We ran vdW-DF2 on Sc2ZnSb4 [#115] (biaxially strained by +0.8% in the (001) plane) and found that its mean in-plane stress σ_∥ (positive = tensile) is 0.530 GPa. When Sr2Zn3Ga4Si [#115] (biaxially strained by -0.8% in the (001) plane) is calculated with DFT (r2SCAN), the mean in-plane stress σ_∥ (positive = tensile) is -0.790 GPa. When Ag3Au3In2 [#5] (+3% equibiaxial strain in (001), other strain components zero) is calculated with DFT-PBEsol, the mean in-plane stress σ_∥ (positive = tensile) is 6.211 GPa. We ran DFT (r2SCAN) on AgCdGaTe2Se [Cc] (+3% biaxial strain in the (100) plane, other dimensions held) and found that its mean in-plane stress σ_∥ (positive = tensile) is 2.880 GPa. We ran DFT (r2SCAN) on strontium metaniobate [#162] (biaxially strained by -2.4% in the (0001) plane) and found that its mean in-plane stress σ_∥ (positive = tensile) is -7.774 GPa. We ran DFT-PBEsol on CrAl [#227] (biaxially strained by +1.5% in the (110) plane) and found that its mean in-plane stress σ_∥ (positive = tensile) is 3.677 GPa. When indium monoantimonide [#63] (biaxially strained by +1% in the (100) plane) is calculated with MS-PBEl, the mean in-plane stress σ_∥ (positive = tensile) is 0.914 GPa. When ordered In0.5Ga0.5Se0.25Te0.75 [#160] (biaxially strained by -3.6% in the (0001) plane) is calculated with DFT (r2SCAN), the mean in-plane stress σ_∥ (positive = tensile) is -3.081 GPa. When Ba3IrO6 [#12] (biaxially strained by +1.2% in the (010) plane) is calculated with DFT (r2SCAN), the mean in-plane stress σ_∥ (positive = tensile) is 1.737 GPa. When cobalt phosphoselenide [#14] (+2.4% equibiaxial strain in (100), other strain components zero) is calculated with hybrid DFT (HSE06), the mean in-plane stress σ_∥ (positive = tensile) is 7.978 GPa. When Hf2Zr3N4 [#164] (biaxially strained by -1.5% in the (0001) plane) is calculated with DFT (r2SCAN), the mean in-plane stress σ_∥ (positive = tensile) is -7.216 GPa. When Sr3Ga3Ge2TaO14 [#150] (+3% equibiaxial strain in (0001), other strain components zero) is calculated with DFT (r2SCAN), the mean in-plane stress σ_∥ (positive = tensile) is 5.785 GPa. When L10 CoPt [P4/mmm] (+4.5% biaxial strain in the (001) plane) is calculated with DFT (LDA), the mean in-plane stress σ_∥ (positive = tensile) is 12.82 GPa. When CaInF6 [Fm-3m] (-3% biaxial strain in the (001) plane) is calculated with DFT (r2SCAN), the mean in-plane stress σ_∥ (positive = tensile) is -5.147 GPa. We ran DFT-PBEsol on Ba2ZnAl [Imm2] (-2.25% biaxial strain in the (100) plane, other dimensions held) and found that its mean in-plane stress σ_∥ (positive = tensile) is -1.823 GPa. We ran MACE-MPA-0 (machine-learned potential) on CrRhNi2 [#22] (biaxially strained by +1.2% in the (001) plane) and found that its mean in-plane stress σ_∥ (positive = tensile) is 3.530 GPa. When CoPd2Zn [#99] (biaxially strained by -0.75% in the (001) plane) is calculated with DFT (r2SCAN), the mean in-plane stress σ_∥ (positive = tensile) is -1.386 GPa. When MoPd8 [#139] (+1.5% equibiaxial strain in (001), other strain components zero) is calculated with DFT (r2SCAN), the mean in-plane stress σ_∥ (positive = tensile) is 5.759 GPa. We ran DFT-PBEsol on YbPt5 [Cm] (-2% biaxial strain in the (001) plane) and found that its mean in-plane stress σ_∥ (positive = tensile) is -7.536 GPa. When AgPtAu6 [#139] (biaxially strained by +0.75% in the (110) plane) is calculated with DFT (r2SCAN), the mean in-plane stress σ_∥ (positive = tensile) is 0.874 GPa. We ran DFT (r2SCAN) on Hf2GeSiO8 [I-4] (+1.5% biaxial strain in the (001) plane) and found that its mean in-plane stress σ_∥ (positive = tensile) is 7.426 GPa. We ran DFT (LDA) on VMnIrRh [#47] (biaxially strained by +3% in the (001) plane) and found that its mean in-plane stress σ_∥ (positive = tensile) is 11.64 GPa. When Ba2SrAl2SnO9 [#164] (biaxially strained by +2.25% in the (0001) plane) is calculated with DFT (r2SCAN), the mean in-plane stress σ_∥ (positive = tensile) is 6.813 GPa. When NbCoCu4 [#216] (+3% equibiaxial strain in (001), other strain components zero) is calculated with DFT (r2SCAN), the mean in-plane stress σ_∥ (positive = tensile) is 11.37 GPa.